Q: What does r2SCAN give for cubic RbBa3Ca12Nb16O48 in Fm-3?
A: The volume is 12.6 Å³ per atom.

Q: What does r2SCAN+rVV10 give for orthorhombic LiAg3Si2O6 in Pca21?
A: The volume is 12.3 Å³ per atom.